Simulation summary

Compound	experiment	Method	Heat of formation [eV/atom]
B3 magnesium sulphide	MgS (niningerite, Fm-3m): formation enthalpy -348 kJ/mol (298.15 K)	r2SCAN+rVV10	-1.6